Computed values

According to r²SCAN, TiTaInC in P6_3mc, #186 has an electronic DOS in a window of about ±0.2 eV centered on the Fermi energy of 0.320 states/eV per atom. At the MACE-MPA-0 (machine-learned potential) level, Sc3Pd2Ru in P4/mmm shows a cell volume per atom of 17.6 Å³ per atom. According to mBEEF, Ba3La in Pmm2, #25 (remark: doubtful) has an average Fermi velocity of 2.016 10⁵ m/s. According to HSE06, ordered Y3Sn0.5Ge0.5C in Fm-3m, #225 has an electronic DOS in a window of about ±0.2 eV centered on the Fermi energy of 0.377 states/eV per atom. According to LDA, HfSnS4 in P-3m1, #164 has an E_f of -1.11 eV atom⁻¹. At the SG4 level, BaNiSn3 in I4mm, #107 shows a cell volume per atom of 24.7 Å³ per atom. According to vdW-DF-cx, LaNiCu2 in R3m, #160 has a theoretical band-gap energy of 0.00 eV. According to PET-MAD-S 1.6+D3(BJ) (machine-learned potential), Ba2Ag5BiS6 in C2/m, #12 has a K_0 of 56 GPa. According to rVV10, C2H3AgClN in P2_1/m, #11 (P = 6 GPa) (remark: without LO-TO splitting) has a highest Γ-point phonon frequency of 3055 cm-1. At the GGA-PBEsol level, CaMg in Pm-3m, #221 (remark: without LO-TO splitting) shows a highest Γ-point phonon frequency of 206 cm-1. According to r²SCAN+D3(BJ)-ATM, ordered GaP0.25As0.25Sb0.5 in P3m1, #156 has an E_f of -0.27 eV atom⁻¹. According to GGA-PBEsol, ordered Ge0.75Si0.25 in Pmma, #51 (under biaxial strain of +3% in the (010) plane, other dimensions fixed) (remark: without LO-TO splitting) has a highest Γ-point phonon frequency of 371 cm-1.